## Pt₆PdNi₈ (C2/m)
r2SCAN + spin-orbit coupling results
magnetic anisotropy field: 19 T

## NbCrGe (P-62m)
r2SCAN + spin-orbit coupling results
magnetic anisotropy field: 1.5 T